Computed values

formula; case; functional; result
an isolated pair of neutral V and Ru atoms; lowest electronic state found, spin-unrestricted; scalar-relativistic r2SCAN; "mean-square total spin ⟨S²⟩ at a distance of 0.6 Å 3.76; mean-square total spin ⟨S²⟩ at a distance of 0.7 Å 0.77; mean-square total spin ⟨S²⟩ at a distance of 0.8 Å 0.77; mean-square total spin ⟨S²⟩ at a distance of 0.9 Å 0.78; mean-square total spin ⟨S²⟩ at a distance of 1 Å 0.78; mean-square total spin ⟨S²⟩ at a distance of 1.1 Å 0.80"
germanium–barium neutral-atom pair in isolation; lowest electronic state found, spin-unrestricted; scalar-relativistic r2SCAN; "mean-square total spin ⟨S²⟩ at a distance of 1.3 Å 0.00; mean-square total spin ⟨S²⟩ at a distance of 1.4 Å 0.00; mean-square total spin ⟨S²⟩ at a distance of 1.5 Å 0.00; mean-square total spin ⟨S²⟩ at a distance of 1.6 Å 0.00; mean-square total spin ⟨S²⟩ at a distance of 1.8 Å 0.00; mean-square total spin ⟨S²⟩ at a distance of 2 Å 0.00"